Calculated properties

According to DFT-PBE, In3SbSeTe5 (Cm, #8) (keeping the Bi3SbSeTe5 lattice) has a mean nearest-neighbor separation of 2.873 Å and a mean distance d_avg of the 6 nearest atoms from the In site of 3.112 Å. At the DFT-PBEsol level, Sc2AgCu (P4mm, #99) (keeping the Ti2AgCu lattice) shows a mean nearest-neighbor separation of 2.631 Å and a mean distance d_avg of the 14 nearest atoms from the Sc site of 2.921 Å. According to r2SCAN+D3(BJ), romarchite (tin monoxide) (-2% equibiaxial strain in (001)) has a density of states N(E) averaged over approximately E_F ± 0.2 eV of 0.050 states/eV per atom and a mean in-plane normal stress in the tension-positive convention of -4.033 GPa. According to PET-OMat-S (machine-learned potential), Co7Ge2Si2 (P3m1, #156) has a c44 of 43.54 GPa.